Simulation summary

NbRh (#123)
functional: DFT-LDA
average DOS within approximately ±0.4 eV of the Fermi level: 0.817 states/eV per atom